Compound  Symmetry  System  Functional  Result
Sc3CoZn2  P4/mmm  -  PBEsol  formation energy -0.38 eV/atom
ZnAl2O4 spinel  Fd-3m  substitutional molybdenum impurity at the aluminum site (MoAl), substitution level 1/8  PBEsol  substitution energy 5.22 eV